First-principles data

In4C2Sn (No. 160)
functional: LDA
density of states within about 0.2 eV of the Fermi level: 0.299 states/eV per atom

MnNi2 (No. 139)
functional: PBEsol
remark: not the ground state
density of states within about 0.2 eV of the Fermi level: 1.511 states/eV per atom
spin polarisation near the Fermi level: 12.40 %

LaCu2 (P6/mmm), -0.5% biaxial strain in the (11-20) plane
functional: PBEsol
density of states within about 0.2 eV of the Fermi level: 0.608 states/eV per atom
mean Fermi velocity: 5.404 10⁵ m/s
energy relative to the unstrained cell: 0.270 meV/atom
mean in-plane stress, positive in tension: -0.444 GPa

TiAl3 (No. 139), in the unit cell of HfAl3
functional: PBE
density of states within about 0.2 eV of the Fermi level: 0.368 states/eV per atom

NbO2 (No. 136), in the unit cell of VO2
functional: PBE+U
density of states within about 0.2 eV of the Fermi level: 0.499 states/eV per atom

BaSrAl7Ge (P4mm), +3% biaxial strain in the (001) plane, other dimensions held
functional: PW91
density of states within about 0.2 eV of the Fermi level: 0.348 states/eV per atom

WMo3 (No. 65)
functional: LDA
density of states within about 0.2 eV of the Fermi level: 0.608 states/eV per atom
mean Fermi velocity: 7.279 10⁵ m/s

SiSn (No. 194)
functional: r²SCAN+D3(BJ)-ATM
density of states within about 0.2 eV of the Fermi level: 0.472 states/eV per atom
mean Fermi velocity: 10.60 10⁵ m/s
shear modulus (Hill average): 28.14 GPa
Young's modulus (Hill average): 74.54 GPa
energy relative to the Pmm2 structure: 307.7 meV/atom
Poisson's ratio (Hill average): 0.324

TiN (No. 225), in the unit cell of ZrN
functional: PBE
density of states within about 0.2 eV of the Fermi level: 0.607 states/eV per atom
mean Fermi velocity: 5.321 10⁵ m/s
shear modulus (Hill average): 76.48 GPa
Young's modulus (Hill average): 175.5 GPa
elastic constant C11: 133.7 GPa
elastic constant C12: 57.68 GPa
observed: unstrained TiN (NaCl type, Fm-3m): Young's modulus 390 GPa; unstrained TiN (cubic, Fm-3m): shear modulus 192 GPa

Bi2IrFeO6 (No. 99)
functional: PBE
density of states within about 0.2 eV of the Fermi level: 0.445 states/eV per atom
spin polarisation near the Fermi level: -41.44 %
largest spin moment on one atom: 3.668 μB

HfTa3NbC5 (No. 107), biaxially strained by +1.5% in the (100) plane, cell otherwise fixed
functional: PBEsol
density of states within about 0.2 eV of the Fermi level: 0.316 states/eV per atom
energy relative to the unstrained cell: 11.71 meV/atom
mean in-plane stress, positive in tension: 10.88 GPa

SiC (No. 194)
functional: PBEsol
density of states within about 0.2 eV of the Fermi level: 0.118 states/eV per atom
energy relative to the P3m1 structure: 707.7 meV/atom